the reaction CH3CH(CH2)OH* → CH3CH(CH)OH* + H* on Co(0001) / r2SCAN+rVV10//rev-vdW-DF2 (remark: the same calculation in rev-vdW-DF2 missed its lab check) / activation barrier from the adsorbed reactant 0.59 eV
adsorbate-free Ge(100) with buckled Ge-Ge dimers in a p(2×2) arrangement, surface Ge atom (bonded to 4 Ge, and to Hf of the adsorbate; 1.7 Å below the adsorbate-free surface's top heavy atom) beside the adsorbed product of the step HfCl4 → HfCl3* + Cl*, adsorbate coverage of 0.78 per nm² / r2SCAN on r2SCAN+rVV10 geometries (remark: the product may have lower forms) / Bader charge of Ge (ground state) -0.29 e / Bader charge of Ge (with the core hole, counting its charge) -0.57 e
Cl-covered Si0.75Ge0.25(001)-2×1, strained to the lattice of Si (−1.0%), reaction H2(g) + Cl* → H* + HCl(g) (exchange with a surface group; the two bonds swap partners) at a surface Si atom, 2.36 nm² cell / transition-state theory on RPBE//r2SCAN+rVV10 (remark: not checked against measurements; one random arrangement of the alloy) / log10 of the rate of crossing the barrier in s⁻¹ (from the gas at 1 Torr, per free site, 400 °C) -13.5 / log10 of the rate of crossing the barrier in s⁻¹ (from the gas at 1 Torr, per free site, 600 °C) -9.4 / log10 of the rate of crossing the barrier in s⁻¹ (from the gas at 1 Torr, per free site, 800 °C) -6.8 / log10 of the rate of crossing the barrier in s⁻¹ (from the gas at 1 Torr, per free site, 1000 °C) -5.0
rutile-type TiO2, (101) film at -0.5% biaxial strain, space group P21/c, the ideal rutile cell's axes, single domain at 0 K and fixed strain / LDA (remark: the same calculation in r2SCAN+rVV10 missed its lab check; functionals disagree over twofold along one direction; undoped rutile TiO2 comes out much too soft) / lowest principal static permittivity 173 / middle principal static permittivity 175 / highest principal static permittivity 287
the gas-phase reaction HfFCl3 → HfCl3 + F / a collision-limit estimate on CCSD(T)//PBE0-D3(BJ) (remark: not checked against measurements) / log10 of an upper bound on the high-pressure rate constant in s⁻¹ (200 °C) -56.5 / log10 of an upper bound on the high-pressure rate constant in s⁻¹ (300 °C) -43.7 / log10 of an upper bound on the high-pressure rate constant in s⁻¹ (400 °C) -34.8
cubic TiN (No. 225), migration of the helium interstitial / PBEsol on rescaled r2SCAN geometries (remark: not checked against measurements) / migration barrier for diffusion in three dimensions (without zero-point energy) 0.82 eV / migration barrier for diffusion in three dimensions (with zero-point energy from r2SCAN) 0.79 eV
the D022 Al3Ti(112) / 7.3 F atoms per nm² / D022 Al3Ti(112) junction, listed from the bottom up, close-packed rows parallel, the two leads twinned / r2SCAN + Landauer transport (remark: this method missed its lab check on sharp joins of pure metals; an idealized interface; a lower structure may exist) / specific resistance of one spin channel alone (spin up) 5.68 fΩ m² / specific resistance of one spin channel alone (spin down) 5.78 fΩ m²
cubic Al2Sc (No. 227), scandium self-interstitial, displacing one Al atom from its lattice site / r2SCAN + dilute-defect thermodynamics (remark: not checked against measurements) / effective formation energy at low temperature (stoichiometric crystal) 4.74 eV
the reaction star-C4* → CCC* + C* on Ni-terminated δ-Ni2Si(100) (axes b < a < c), star-C4: three bare carbon atoms around a fourth / harmonic transition-state theory on optB88-vdW//rev-vdW-DF2 (remark: the same calculation in rev-vdW-DF2 missed its lab check on barriers) / log10 of the backward rate constant in s⁻¹ (300 °C, per site at unit coverages) 5.0
V(O)H⁻ formation by electron attachment to gas-phase V(O)H2 with loss of a neutral hydrogen atom / B2GP-PLYP-D3(BJ)//ωB97X-D3(BJ) (remark: not checked against measurements) / thermochemical threshold energy at 0 K 1.35 eV
XeF2 on hydroxylated h-La2O3(0001) (10.0 OH/nm²), coverage 0.83 per nm², reacted: split into Xe (unbound) and 2 × F (on La), 2 Xe-F bonds opened / RPBE-D3//r2SCAN+rVV10 (remark: not checked against measurements; one of several forms of this termination; the surface is metastable, as it has a lower form; other products may be lower) / reactive adsorption energy from the gas (negative if exothermic) -4.03 eV
clean Ta(110), ordered monolayer of the thiol C2H6S (R-SH → RS* + ½ H2, R = ethyl), Γ = 4.35 molecules nm⁻², 1/cell / rev-vdW-DF2 (remark: this kind of calculation missed its lab check; such changes were mostly too negative) / change in work function on coating -2.37 eV
CH3OH* dissociation to CH3O* + H* at the (110) surface of molybdenum / harmonic transition-state theory on rev-vdW-DF2 (remark: this method missed its lab check on barriers) / log10 of the forward rate constant in s⁻¹ (200 °C) 11.6 / log10 of the forward rate constant in s⁻¹ (300 °C) 11.7 / log10 of the forward rate constant in s⁻¹ (400 °C) 11.9 / log10 of the backward rate constant in s⁻¹ (300 °C, per site at unit coverages) -2.0 / log10 of the reaction probability per collision from the gas (300 °C) 0.0
orthorhombic RuSb (No. 62) / r2SCAN (remark: not checked against measurements) / share of the Fermi surface area (open sheets) 92 % / share of the Fermi surface area (closed electron pockets) 7 %
amorphous InGaO_x (In/Ga = 3/1), O atom (bonded to 3 In; to 4 In without the defect; 3.43 Å from the defect) at an O vacancy (charge 0; the missing O was bonded to 1 In and 2 Ga; nearest metals Ga at 1.5 Å, In at 1.9 Å, Ga at 2.4 Å, Ga at 2.7 Å and Ga at 3.5 Å) / HSE06 on r2SCAN geometries (remark: such values missed their lab check; a learned potential made the glass) / quadrupole coupling C_Q of ¹⁷O 3.26 MHz
methylated amorphous SiO2 (a model of SiOCH), with 2.8 Si-CH3 and 1.4 OH per nm², SiCl4 adsorbed, 1.45 nm² cell / r2SCAN+rVV10 (remark: one patch of a glass that a learned potential made; the slab may have a lower form) / change in the cell's dipole moment on adsorption (positive if its positive end points outward) 0.01 e Å / zero-point correction to the adsorption energy 0.01 eV / harmonic entropy of adsorption (250 °C, 1 bar) -147 J/(mol K)
aqueous cleavage of the Si-O bond of Si(CH3)3-OSi(OH)3 (a cluster model of a silylated oxide or low-k film) by water (helped by H2SO4), reactants plus 3 explicit H2O, preformed etchant complex conc. 1 M, direct non-adduct route / ωB97M-V/SMD//B3LYP-D4 (remark: this method missed its lab check) / Gibbs energy barrier at 25 °C (largest rise from the reactants or any minimum reached first) 82.8 kJ/mol / log10 of the Eyring rate per bond in s⁻¹ (25 °C, 1 mol/L of preassociated etchant) -1.7
an extra Al atom in hydrogenated amorphous silicon carbonitride (SiCN:H) with 39% H, charge +3, Fermi level at mid-gap, mean over cells' lowest sites / r2SCAN+rVV10 on r2SCAN geometries (remark: not checked against measurements; the glass is a bond-switching model; the glass settled further in some cells) / solution energy (against bulk Al) 4.75 eV / solution energy (against a free Al atom) 1.01 eV
monoclinic (P21/c) Hf0.5Zr0.5O2 with Gd on 6.25% of the cation sites and compensating vacancies on 1.56% of the O sites, clamped to the polar phase's (111) plane at +3% biaxial strain, in its own lowest orientation, one quasi-random Hf15Zr15Gd2O63 cell / PBEsol (remark: not checked against measurements) / energy relative to the polar Pca21 film -42.2 meV per formula unit
isolated neutral Nb–Pd atom pair, lowest electronic state found, classical scattering, repulsive part of the potential, vs. center-of-mass energy / scalar-relativistic MP2 (remark: not checked against measurements; less sure, as one determinant describes the pair poorly) / momentum-transfer cross section (at 100 eV) 4.57 Å² / momentum-transfer cross section (at 300 eV) 3.04 Å² / momentum-transfer cross section (at 1000 eV) 1.79 Å² / momentum-transfer cross section (at 3000 eV) 0.957 Å²
a C dangling bond (backed by three Si) with added F near the interface of SiO2 on the polar faces of 4H-SiC (model 3), 0.9 Å into the 4H-SiC from interface 2, the C face, (000-1), of 4H-SiC against SiO2 / HSE06 (remark: one site in one model) / net spin moment (charge state 0) 0.00 μB / length of the F atom's shortest bond, to C (charge state 0) 1.427 Å / intrinsic atomic orbital (IAO) charge of the F atom (charge state 0) -0.32 e
clean W(110), ordered monolayer of the phosphonic acid C6H7O3P (R-PO(OH)2 → RPO3H* + ½ H2, R = phenyl), Γ = 3.54 molecules nm⁻², 1/cell / rev-vdW-DF2 (remark: this kind of calculation missed its lab check) / monolayer thickness (from the uncoated surface's top atom to the molecules', not counting H) 6.9 Å
rutile TiO2 supercell (16 formula units) containing 1 oxygen vacancy and 2 Al substituting for Ti, lowest-energy config. found, (101) film, ε_biaxial = +1%, SG P1 / LDA (remark: not checked against measurements; the rutile cell can't hold a distortion that may lower it; for one orientation of the dopants) / strain energy relative to the stress-free cell 6.6 meV per formula unit / mean in-plane stress (positive if tensile) 3.4 GPa
amorphous InGaZnO4, O atom (bonded to 1 In and 2 Ga; 2.37 Å from the defect) at an O vacancy (charge 0; the missing O was bonded to 3 In and 1 Ga; nearest metals Ga at 1.4 Å, In at 1.9 Å, In at 2.2 Å, In at 2.6 Å and Ga at 3.4 Å) / r2SCAN (remark: such values missed their lab check; a learned potential made the glass) / quadrupole coupling C_Q of ¹⁷O 6.24 MHz / field-gradient asymmetry η 0.36
isolated neutral Zn–W atom pair, positive sign corresponds to δ+ on W, lowest electronic state obtained / scalar-relativistic r2SCAN / dipole moment (2.4 Å apart) 0.60 D
amorphous GaZnO_x (Ga/Zn = 1/1), Ga atom (neighbours O at 1.80, 1.83 and 1.87 Å; nearest metal Zn at 2.65 Å; 1.49 Å from the defect) with the most spin in its sphere at an O vacancy (charge +1; the missing O was bonded to 1 Ga and 2 Zn; nearest metals Ga at 1.5 Å, Zn at 2.1 Å, Zn at 2.2 Å, Ga at 2.9 Å and Ga at 3.2 Å) / r2SCAN (remark: a learned potential made the glass; this form is never the stable one in HSE06) / net s spin on the atom (in its PAW sphere) 0.057 electrons / net p spin on the atom (in its PAW sphere) 0.079 electrons / net d spin on the atom (in its PAW sphere) 0.016 electrons
amorphous In-Ga-Zn-O (In:Ga:Zn = 1:3:6), Zn atom (bonded to 4 O; to 5 O without the defect; 3.51 Å from the defect) at an O vacancy holding one H (charge -1; as H on metal; the missing O was bonded to 1 Ga and 3 Zn; nearest metals Zn at 1.4 Å, Zn at 1.4 Å, Zn at 1.6 Å, Zn at 3.4 Å and Zn at 3.4 Å) / LAK on r2SCAN geometries (remark: such values missed their lab check; a learned potential made the glass; metals trap two of the electrons, and in HSE06 such forms are almost never as stable as charge +1) / quadrupole coupling C_Q of ⁶⁷Zn -26.8 MHz
the gas-phase dissociation AlH2(iPr) → AlH2 + iPr / r2SCAN-D4//ωB97X-D3(BJ) (remark: not checked against measurements) / bond dissociation energy at 0 K 2.68 eV
the gas-phase dissociation AlCl(PH3) → Al(PH3) + Cl / r2SCAN-D4//ωB97X-D3(BJ) (remark: not checked against measurements) / bond dissociation energy at 0 K 4.82 eV
bare RuAl(110), C atom (bonded to 2 H, C and Zn, and to Ru of the surface; one of 2 alike) of intact adsorbed ZnEt2, coverage 1.00 per nm² / RPBE ΔSCF on r2SCAN+rVV10 geometries (remark: not checked against measurements; at best metastable, as a reacted form is lower) / core-level C 1s binding-energy shift (relative to C bonded to 2 H, C and Zn in gaseous ZnEt2, after adding the adsorbate-free surface's work function) -1.14 eV
the gas-phase dissociative ionization e⁻ + GaMe(vinyl) → Ga(vinyl)⁺ + CH3 + 2 e⁻ / PBE0-D3(BJ)//ωB97X-D3(BJ) (remark: not checked against measurements) / thermochemical threshold energy at 0 K 9.20 eV
NH3 adsorbed on the Si/Ti termination of Ti5Si3(0001) / detailed balance with unit sticking on r2SCAN+rVV10//rev-vdW-DF2 (remark: the same calculation in rev-vdW-DF2 missed its lab check on binding energies; run without spin, with rev-vdW-DF2's change with spin added; the program warned about an electronic state) / log10 of the desorption rate constant in s⁻¹ (200 °C) 2.0 / log10 of the desorption rate constant in s⁻¹ (300 °C) 4.3 / log10 of the desorption rate constant in s⁻¹ (400 °C) 5.9